copper deposited at 0.02 monolayers per second on the (100) surface of palladium held at 300 K and −2% strain / DFT (PBE) / diffusion barrier on the terrace: 0.634 eV / migration barrier over a descending step: 0.487 eV